Calculated properties

## the aqueous cleavage of the Zr-O bond of Zr(OH)2F-OZr(OH)3 (a cluster model of ZrO2) by HCl, 3 further explicit waters, etchant at 1 mol/L, its parts already together, a path on which the metal first binds the new group
ωB97M-V/SMD//B3LYP-D4 results
remark: this method missed its lab check; the metal has fewer neighbors than in many solids, so may react far more easily than its film; the metal may hold too few waters; ωB97M-V's barriers on metals are below measured ones; forms with a further bridge, which can be much lower, were left out
effective activation Gibbs energy at 25 °C (maximum rise above the lowest preceding minimum, reactants and off-path minima included): 54.4 kJ mol⁻¹

## otherwise adsorbate-free Si(001)(2×1) whose topmost atomic layer is Ge, reaction AsH* → As* + H* (decomposition of an adsorbed fragment; the group's H moves to a surface Ge atom that is bonded to its site) bridging neighbouring atoms of two dimers in one row (Ge and Ge), in-plane supercell area of 2.36 nm²
transition-state theory on rev-vdW-DF2//r2SCAN+rVV10 results
remark: r2SCAN+rVV10 missed its lab check on barriers
common logarithm of the barrier-crossing rate coefficient in s⁻¹ at 400 °C: 6.0
common logarithm of the barrier-crossing rate coefficient in s⁻¹ at 600 °C: 7.6
common logarithm of the barrier-crossing rate coefficient in s⁻¹ at 800 °C: 8.5
common logarithm of the barrier-crossing rate coefficient in s⁻¹ at 1000 °C: 9.2

## hydroxylated wurtzite ZnO(0001) (5.6 bridging OH/nm²), C atom (in C8H21N2Sn; bonded to 3 H and N; one of 4 alike) of the adsorbed product of the step O-H* + Sn(tBu)(NMe2)3 → O-Sn(tBu)(NMe2)2* + HNMe2, adsorbed at a surface density of 0.92 × 10¹⁴ per cm²
r2SCAN ΔSCF on r2SCAN+rVV10 geometries results
remark: its lab check passed, but had no case like this; the slab has an unscreened polarization field; the slab's own field lowers the top's lines by roughly 0.2 eV against the substrate's; the product may have lower forms
E_B(C 1s) (adsorbate-free surface E_vac = 0, calibrated to one experimental line): 288.54 eV

## GaN, Li_Ga-Hᵢ complex, charge 0, spin 1/2, about Cs symmetry, nucleus: N with 3 Ga at 1.94 to 1.98 Å and 1 Li at 2.12 Å, with the most spin
r2SCAN on HSE06 geometries results
¹⁴N NQCC: 3.02 MHz
Voronoi atomic spin population ρ: 0.613 electrons